DFT results

Task: estimate the r2SCAN meta-GGA result for Hf$_3$TaN$_4$ (Pm$\bar{3}$m).
Answer: net magnetization 0.00 μB/atom

Q: What does r2SCAN meta-GGA give for LaAsP4 (P21/m)?
A: The net magnetization is 0.00 μB/atom.

Task: estimate the r2SCAN meta-GGA result for cubic SrTiO3 (Pm-3m).
Answer: net magnetization 0.00 μB/atom

Task: estimate the r2SCAN meta-GGA result for FeAl6Ge2 (P-62m) (remark: the magnetic order is undecided).
Answer: net magnetization 0.00 μB/atom

Task: estimate the r2SCAN meta-GGA result for La$_3$Pd$_2$Cu$_3$ (Cmcm).
Answer: net magnetization 0.00 μB/atom

Task: estimate the r2SCAN meta-GGA result for Ca2MoN3 (C2/c).
Answer: net magnetization 0.00 μB/atom

Q: What does r2SCAN meta-GGA give for Mg$_{13}$Ag$_3$ (P$\bar{6}$m2)?
A: The net magnetization is 0.00 μB/atom.

Task: estimate the r2SCANh result for Ag8Zn16B8O31Se (Cm).
Answer: net magnetization 0.00 μB/atom

Task: estimate the r2SCAN meta-GGA result for Na$_{15}$AgPt$_8$H$_{16}$F$_{64}$ (C2).
Answer: net magnetization 0.00 μB/atom

Q: What does HSE06+D3 give for Cu2HgSnTe2S2 (C2, monoclinic)?
A: The net magnetization is 0.00 μB/atom.

Task: estimate the r2SCAN meta-GGA result for La$_2$Zn$_5$Sn (Cmcm).
Answer: net magnetization 0.00 μB/atom

Q: What does r2SCAN meta-GGA give for BaHf$_3$N$_4$ (P6$_3$/mmc)?
A: The net magnetization is 0.00 μB/atom.

Q: What does r2SCAN meta-GGA give for La$_7$YNb$_{24}$O$_{72}$ (Cm)?
A: The net magnetization is 0.00 μB/atom.

Q: What does DFT (PBEsol) give for Nb$_3$Se$_4$ (P6$_3$/m)?
A: The net magnetization is 0.00 μB/atom.

Task: estimate the r2SCAN+U result for SrLaMnSbO6 (P21).
Answer: net magnetization 0.00 μB/atom

Task: estimate the r2SCAN meta-GGA result for Nb$_2$Cu (I4/mmm).
Answer: net magnetization 0.00 μB/atom

Q: What does DFT (PBEsol) give for Y5Sb3 (P63/mcm)?
A: The net magnetization is 0.00 μB/atom.

Q: What does r2SCAN+U give for Ba2Ru7O18 (P-1)?
A: The net magnetization is 0.00 μB/atom.

Task: estimate the r2SCANh result for Mg4HfTi5O16 (Cm).
Answer: net magnetization 0.00 μB/atom

Q: What does r2SCAN meta-GGA give for Li4Mn3Fe3Nb2O16 (P1)?
A: The net magnetization is 0.04 μB/atom.

Q: What does r2SCAN+rVV10 give for BaZnOTe (Cmcm)?
A: The net magnetization is 0.00 μB/atom.

Q: What does r2SCAN meta-GGA give for LiRhGa$_2$ (Fm$\bar{3}$m)?
A: The net magnetization is 0.00 μB/atom.

Q: What does r2SCAN meta-GGA give for Ti$_{12}$SnSb$_3$ (Pmmm)?
A: The net magnetization is 0.68 μB/atom.

Task: estimate the r2SCAN meta-GGA result for SnIn<sub>2</sub>Pr (P4/mmm, tetragonal) (remark: 4f moments left out).
Answer: net magnetization 0.00 μB/atom

Q: What does PBE0 give for Sr$_4$CdO$_5$ (I4/m)?
A: The net magnetization is 0.00 μB/atom.

Task: estimate the DFT (PBEsol) result for Nb$_8$Ni$_2$PdSb$_4$ (I$\bar{4}$2m).
Answer: net magnetization 0.00 μB/atom

Q: What does r2SCAN+rVV10 give for Cs$_6$BaBr$_8$ (R$\bar{3}$)?
A: The net magnetization is 0.00 μB/atom.

Q: What does HSE06+D3 give for Y2MoTe3O12 (Pnma)?
A: The net magnetization is 0.00 μB/atom.

Task: estimate the r2SCAN meta-GGA result for thulium copper germanide (TmCu4Ge2) (P42/mnm, No. 136) (remark: 4f moments left out).
Answer: net magnetization 0.00 μB/atom

Task: estimate the DFT (PBEsol) result for BaNi$_3$Si$_2$ (P6$_3$/mmc).
Answer: net magnetization 0.00 μB/atom

Task: estimate the r2SCAN meta-GGA result for MgZrIn (Amm2).
Answer: net magnetization 0.00 μB/atom

Task: estimate the HSE06 hybrid DFT result for LiNi$_2$O$_4$ (Imma) (remark: the magnetic order is undecided).
Answer: net magnetization 0.14 μB/atom